r²SCAN+rVV10 gives the band of the symmetric N-H stretch of hydrogen-bonded NH2 bonded to Ru and Si (one mode per cell) at the reacting site after the step Ru(dmbd)(CO)3 → Ru(dmbd)(CO)2* + CO (dmbd = 2,3-dimethylbutadiene) on β-Si3N4(0001) with 6.0 NH2 and 6.0 NH per nm² (1.5 nm² cell) (remark: such values missed their lab check in r2SCAN+rVV10; the product may have lower forms) a harmonic frequency of 3375 cm⁻¹ and a ν̃_harm with H replaced by ²H of 2447 cm⁻¹.

RPBE//rev-vdW-DF2 gives the reaction H2O2* → OOH* + H* on Rh(111) precovered with 1.9 (MeCp) per nm² (1.57 nm² cell) (remark: not checked against measurements; an adsorbed state may be short-lived) a surface reaction energy ΔE, each adsorbate in its own cell of -0.09 eV.

r²SCAN molecular dynamics gives the recoil ejection of AlF from the surface of AlN(0001) at an F coverage of 3/4 relative to the outermost Al atoms (recoil: 13.59 eV to whole AlF, direction: outward normal, Al-N bonds to surface: 3, depth of group's Al below highest atom: 1.67 Å, cell: 1.00 nm², temperature: 0 K, one trajectory) a max atomic displacement (slab atoms, at the time of AlF escape) of 1.28 Å.

harmonic transition-state theory on r²SCAN+rVV10//rev-vdW-DF2 predicts that the elementary step cyclo[CH(SiCl2)CHCHCHCH]* → cyclo[CH(SiCl)CHCHCHCH]* + Cl* on ScSi(010) (Sc/Si termination, lattice parameters c < a < b) (remark: the same calculation in rev-vdW-DF2 missed its lab check on barriers; the saddle is mainly another motion than the bond's breaking; further bonds break past the saddle) has a log10 of the reverse rate constant in s⁻¹ at 300 °C, per site at unit coverages of 4.8.